DFT results

formula	system	theory	remark	isotropic ⁷⁵As hyperfine coupling a [MHz]	axial ⁷⁵As hyperfine coupling b (A∥ = a + 2b) [MHz]
gallium arsenide	C interstitial (Cᵢ), charge 0, spin 1, about Cs symmetry, nucleus: As with 4 Ga at 2.42 to 2.46 Å, 4.92 Å from the atom with the most spin, mean of 2 alike	PBEsol on HSE06 geometries	the isotropic part lacks core polarization; in a test radical the isotropic part was over 25% off the all-electron value	33.2	5.79